Simulation summary

Rb$_2$CuCl$_2$Br$_2$ [P2$_1$/c, #14], Ag-for-Cu substitution, 1 in 4 by GGA-PBEsol -> substitution energy 0.12 eV
Y$_6$P$_3$TeSe$_2$ [P-1, #2], S-for-Se substitution, 1 in 6 by r²SCAN -> substitution energy -0.26 eV
cubic CaSiO3 perovskite [Pm-3m], Re substituting for Si, 1 in 8 by r2SCAN+D3(BJ)-ATM -> substitution energy 5.66 eV
wolframite-type MgWO$_4$, Mn-for-W substitution, 1 in 4 by HSE (remark: doubtful: it includes the strain energy of another functional's geometry) -> substitution energy 7.01 eV
V$_5$Mn$_6$Ga [C2/m, #12], Sn-for-vanadium substitution (site 2 of 3), 1 in 10 by MACE-MPA-0 (machine-learned potential) -> substitution energy 1.61 eV
γ-Nb4N3 [I4/mmm], Re substituting for Nb (5-fold site), 1 in 20 by MS-B86bl (remark: doubtful: it includes the strain energy of another functional's geometry) -> substitution energy 3.07 eV
BaTaRuAs$_2$ [I-4m2, #119], Si-for-As substitution, 1 in 10 by r²SCAN -> substitution energy 0.80 eV
B2 RuAl [Pm-3m, #221], Co-for-Ru substitution, 1 in 16 by SCAN+rVV10 (remark: doubtful: it includes the strain energy of another functional's geometry) -> substitution energy 0.35 eV
Li$_2$ThTl$_2$S$_4$ [C2/m, #12], Sb-for-S substitution (next to 1 Li), 1 in 16 by MACE-MPA-0 (machine-learned potential) -> substitution energy 2.65 eV
cubic CdO$_2$ [Pa-3, #205], N-for-O substitution, 1 in 16 by SevenNet-0 (machine-learned potential) -> substitution energy 1.71 eV
marcasite-type RuN$_2$, Cu-for-Ru substitution, 1 in 8 by r²SCAN -> substitution energy 0.85 eV
Ba$_2$Pd$_4$AuGe$_3$ [P-4m2, #115], Cu-for-Au substitution, 1 in 4 by GGA-PBEsol -> substitution energy 0.37 eV
Ga$_8$P$_3$As$_3$Sb$_2$ [Amm2, #38], Cd-for-Ga substitution (next to 4 As), 1 in 16 by SevenNet-0 (machine-learned potential) -> substitution energy 0.57 eV
In$_2$GaP$_3$ [Pmn2$_1$, #31], Si-for-Ga substitution, 1 in 4 by MACE-MPA-0 (machine-learned potential) -> substitution energy 0.91 eV
HfGa$_7$ [Fm-3m, #225], Si-for-Ga substitution (next to 12 Ga), 1 in 28 by DFT-LDA (remark: doubtful: it includes the strain energy of another functional's geometry) -> substitution energy 0.62 eV
wolframite-type MgMoO$_4$ [P2/c, #13], Na-for-Mo substitution, 1 in 4 by r2SCAN+rVV10 (remark: doubtful: it includes the strain energy of another functional's geometry) -> substitution energy 12.10 eV
Sr$_4$SbTe$_3$ [Pm-3m, #221], Sn-for-Sb substitution, 1 in 4 by r2SCAN+rVV10 -> substitution energy 1.27 eV
rhombohedral BaBiO$_3$, Mn-for-Bi substitution (site 2 of 2), 1 in 6 by r2SCAN+rVV10 (remark: doubtful: it includes the strain energy of another functional's geometry) -> substitution energy -2.37 eV
TaZn$_2$ [P6$_3$/mmc, #194], In-for-Zn substitution (6-fold site), 1 in 24 by MACE-MPA-0 (machine-learned potential) -> substitution energy 0.82 eV
Hf$_3$Si$_2$ [P4/mbm, #127], Ga-for-Hf substitution (4-fold site), 1 in 18 by MACE-MPA-0 (machine-learned potential) -> substitution energy 1.31 eV
Ir [I4/mmm, #139], Re substitutional, 1 in 36 by rev-vdW-DF2 (remark: doubtful: it includes the strain energy of another functional's geometry) -> substitution energy -0.74 eV
NbW$_3$S$_6$Se$_2$ [Imm2, #44], Mo-for-W substitution (next to 6 S), 1 in 6 by TPSS (remark: doubtful: it includes the strain energy of another functional's geometry) -> substitution energy -0.20 eV
AgAl5 [P4/mmm], Cd substituting for Al (site 1 of 3), 1 in 20 by GGA-PBEsol (remark: doubtful) -> substitution energy 0.59 eV
Sn$_5$Ge$_7$Si$_4$ [P3m1, #156], Al-for-Sn substitution (next to 3 Si and 1 Sn), 1 in 15 by HSE (remark: doubtful) -> substitution energy -0.37 eV
rock-salt SrO [Fm-3m, #225], W-for-Sr substitution, 1 in 16 by GGA-PBEsol -> substitution energy 6.65 eV
Pd$_2$InSb [P-6m2, #187], Ga-for-Sb substitution, 1 in 8 by HSE (remark: doubtful) -> substitution energy -0.03 eV
Li2ZnGeSe4 [Pc], Na substituting for Li (site 1 of 2), 1 in 8 by HSE -> substitution energy 0.34 eV
Pd$_4$BiSe [C2/m, #12], Pt-for-Pd substitution (next to 1 Bi, 7 Pd and 3 Se), 1 in 16 by r²SCAN -> substitution energy 0.47 eV
GaAlP$_2$ [P3m1, #156], In-for-Al substitution (site 3 of 4), 1 in 16 by GGA-PBEsol -> substitution energy 0.90 eV
LaVN2 [P31], P substituting for N, 1 in 18 by mBEEF (remark: doubtful: it includes the strain energy of another functional's geometry) -> substitution energy 1.66 eV
CdZn$_3$Se$_2$Te$_2$ [P3m1, #156], In-for-Cd substitution, 1 in 4 by WC (remark: doubtful: it includes the strain energy of another functional's geometry) -> substitution energy 0.67 eV
Ag$_2$HgGeSSe$_3$ [Cm, #8], Sn-for-Ge substitution, 1 in 4 by GGA-PBEsol -> substitution energy -0.18 eV